Calculations on filled β-cristobalite-type CsTaN2 (Fd-3m) with LAK yield an average electron effective mass of 0.42 mₑ.
With GGA-PBEsol, we obtain for Al2BiSbO8 (Immm) an average electron effective mass of 0.19 mₑ.
Calculations on BiNbO4 (bismuth niobate) (C2/c, No. 15) with GGA-PBEsol yield an average electron effective mass of 1.12 mₑ.
Calculations on Mg2Cd2SeS3 (P1, No. 1) with optPBE-vdW yield an average electron effective mass of 0.18 mₑ.
Calculations on cesium sodium palladium oxide (CsNaPdO2) (C2/m, No. 12) with GGA-PBEsol yield an average electron effective mass of 0.74 mₑ.
With GGA-PBEsol, we obtain for ordered In0.2Al0.8N (R-3m, No. 166) an average electron effective mass of 0.48 mₑ.
With LDA, we obtain for SnGe3SeTe3 (R3m, No. 160) an average electron effective mass of 0.13 mₑ.
With SOGGA, we obtain for PSeBr (R3m, No. 160) an average electron effective mass of 0.41 mₑ.
Calculations on CaMgVI6 (P312) with rev-vdW-DF2 (remark: doubtful) yield an average electron effective mass of 2.38 mₑ.
Calculations on Li2SiF6 (lithium hexafluorosilicate) (P-31m, No. 162) with LDA yield an average electron effective mass of 0.70 mₑ.
Calculations on GeSi11 (P3m1, No. 156) with GFN1-xTB (tight binding) yield an average electron effective mass of 0.34 mₑ.
Calculations on barium palladium hydride (BaPdH2) (R-3m, No. 166) with AM05 yield an average electron effective mass of 0.29 mₑ.